Calculated properties

elementary step CHN(C)CHCHN* → CHCHN* + CHNC* on CoSi2(110) with mixed Co/Si termination
functional: rev-vdW-DF2
remark: the barrier may be far too high, as the path may not begin at the reactant's lowest pose
length of the breaking N-C bond in the transition state: 2.09 Å
abs(ν_imag) at the TS, rigid slab: 272 cm-1
q_Bader(ads) at the TS: -3.04 e
zero-point energy contribution to the forward activation barrier: -0.08 eV

dissociation of adsorbed CHNC to adsorbed CH and CN on Sc/Si-terminated ScSi(010) (c < a < b setting)
functional: rev-vdW-DF2
length of the breaking N-C bond in the transition state: 1.84 Å
abs(ν_imag) at the TS, rigid slab: 549 cm-1
q_Bader(ads) at the TS: -1.75 e
zero-point energy contribution to the forward activation barrier: -0.06 eV